First-principles data

At the ωB97X-D3(BJ) level, gaseous Pt(NH2)(acac)⁻ (doublet, anion of: (acetylacetonato)(amido)platinum) shows a zero point energy (ZPE) of 3.717 eV.

At the ωB97X-D3(BJ) level, gaseous ZrCl3(NiPr2)⁺ (doublet, cation of: trichloro(diisopropylamido)zirconium) shows a zero point energy (ZPE) of 5.423 eV.

At the ωB97X-D3(BJ) level, gaseous Sn(OH)(iPr-amd)⁻ (doublet, anion of: (N,N'-diisopropylacetamidinato)(hydroxo)tin) (remark: the ion is at best metastable) shows a zero point energy (ZPE) of 6.980 eV.

According to ωB97X-D3(BJ), gaseous Sc(tBu)Cl2⁻ (doublet, anion of: (tert-butyl)dichloroscandium) has a zero point energy (ZPE) of 3.283 eV.

At the ωB97X-D3(BJ) level, gaseous AsH(NEtMe)2 (name: bis(ethylmethylamino)arsine) shows a zero point energy (ZPE) of 6.308 eV.

According to ωB97X-D3(BJ), gaseous TeH(NHtBu) (name: (tert-butylamido)hydridotellurium) has a zero point energy (ZPE) of 3.971 eV.

According to ωB97X-D3(BJ), gaseous ScEt2(OH)⁻ (doublet, rearranged, anion of: diethyl(hydroxo)scandium) has a zero point energy (ZPE) of 3.715 eV.

At the ωB97X-D3(BJ) level, gaseous Ti(OMe)3(OSiMe3) (name: trimethoxo(trimethylsiloxo)titanium) shows a zero point energy (ZPE) of 6.585 eV.

At the ωB97X-D3(BJ) level, gaseous Hf(SiH3)(NMe2)3⁻ (doublet, anion of: tris(dimethylamido)(silyl)hafnium) (remark: the ion is at best metastable) shows a zero point energy (ZPE) of 7.220 eV.

At the ωB97X-D3(BJ) level, gaseous La(NMe2)2(OH) (name: bis(dimethylamido)(hydroxo)lanthanum) shows a zero point energy (ZPE) of 4.732 eV.

According to ωB97X-D3(BJ), gaseous CoCp(CO)(NCMe)⁻ (doublet, in loosely held pieces, anion of: (acetonitrile)(carbonyl)(cyclopentadienyl)cobalt) has a zero point energy (ZPE) of 3.714 eV.

At the ωB97X-D3(BJ) level, gaseous SbCl3(NMe3)⁻ (doublet, anion of: trichloro(trimethylamine)antimony) shows a zero point energy (ZPE) of 3.392 eV.

According to ωB97X-D3(BJ), gaseous Sc(OEt)3⁺ (doublet, cation of: triethoxoscandium) has a zero point energy (ZPE) of 5.683 eV.

At the ωB97X-D3(BJ) level, gaseous LaH(OiPr)2 (name: hydridodiisopropoxolanthanum) shows a zero point energy (ZPE) of 5.442 eV.